First-principles data

r2SCAN+rVV10 predicts that the CsBaGaTe₃ (110) surface (Cmcm) has a γ_surf of 0.29 J m⁻².
r2SCAN+rVV10 gives the (100) surface of Li2CN2 (I4/mmm) a γ_surf of 0.50 J m⁻².
r²SCAN gives the hP16-tungsten triboride (101̄0) surface a γ_surf of 3.63 J m⁻².
r2SCAN+rVV10 predicts that the Th₂PaSbO₅ (001) surface (P4/nmm) has a γ_surf of 0.67 J m⁻².
r²SCAN gives the SrIr₂Al₂ (101) surface (P4/nmm) a γ_surf of 1.50 J m⁻².
GGA-PBE gives the CePa₂ (112̄0) surface (P6/mmm) a γ_surf of 1.14 J m⁻².
r2SCAN+rVV10 predicts that the 2H-cadmium iodide (011̄1) surface has a γ_surf of 0.22 J m⁻².
r²SCAN gives the Ba₃Ir₂Ga (213̄0) surface (P6₃/mmc) a γ_surf of 0.64 J m⁻².
optB86b-vdW gives the BiSbBr₄Cl₂ (111) surface (C2) a γ_surf of 0.20 J m⁻².
r2SCAN+rVV10 predicts that the KSnP (101̄0) surface (P6₃mc) has a γ_surf of 0.61 J m⁻².
r2SCAN+rVV10 gives the Zr₂MoRh (110) surface (Fm3̄m) a γ_surf of 2.48 J m⁻².
r2SCAN+rVV10 gives the (01-18) surface of CdAlAsSe (R3m) a γ_surf of 0.71 J m⁻².